zincblende SnC, (110) facet, 8.9 Å layer with hydrogen surface passivation
functional: PBE+D3
conduction band minimum below the vacuum level: 2.70 eV

InTe, sheet
functional: r²SCAN+D3(BJ)
conduction band minimum below the vacuum level: 3.69 eV

chalcopyrite ZnGeP₂, (110) facet, thickness t = 3.8 Å
functional: PBEsol
conduction band minimum below the vacuum level: 4.43 eV
measured: ZnGeP2 (I-42d): electron affinity = 3.58 eV

BiSbSeTe2 in P21/m, sheet, 1 layer
functional: r²SCAN+D3(BJ)
conduction band minimum below the vacuum level: 4.34 eV

Ga₃PAs₂ in Imm2, #44, (100) facet, thickness t = 8.0 Å
functional: PBE
conduction band minimum below the vacuum level: 3.94 eV

Mg2ZnO3 in Immm, (010) surface, 4.3 Å film
functional: PBE+D4
conduction band minimum below the vacuum level: 2.81 eV

zincblende Si₀.₅Ge₀.₅ in F4̄3m, #216, (110) facet, 9.8 Å layer with hydrogen surface passivation
functional: PBE
conduction band minimum below the vacuum level: 3.44 eV

Ga₂NP in R3m, #160, (112̄0) facet, thickness t = 7.0 Å
functional: PBEsol
conduction band minimum below the vacuum level: 4.31 eV

GaAl2P3, (010) film, about 12 Å thick ({110} on the underlying cubic axes)
functional: PBEsol
conduction band minimum below the vacuum level: 4.39 eV

ordered Ge₀.₂₅Si₀.₇₅ in Pmn2₁, #31, (100) facet, 7.8 Å layer with hydrogen surface passivation
functional: LDA
conduction band minimum below the vacuum level: 3.38 eV

BiSi₂NbO₈ in I4̄m2, #119, (100) facet, thickness t = 6.8 Å
functional: PBEsol
conduction band minimum below the vacuum level: 4.47 eV

ordered AlP₀.₅As₀.₅ in R3m, #160, (112̄0) facet, thickness t = 5.9 Å
functional: LDA
conduction band minimum below the vacuum level: 5.36 eV

CuNbO3 in R-3c, (11-20) surface, 7.7 Å film
functional: AM05
conduction band minimum below the vacuum level: 4.46 eV

Pb3SSe2 in Immm, (001) surface, 19.2 Å film
functional: revTPSS
conduction band minimum below the vacuum level: 4.18 eV

YSc₂InN₄ in I4/mmm, #139, (100) facet, thickness t = 7.0 Å
functional: LDA
conduction band minimum below the vacuum level: 3.15 eV

Tl6TeO6 in R-3, (0001) surface, 3.7 Å film
functional: r2SCAN
conduction band minimum below the vacuum level: 1.78 eV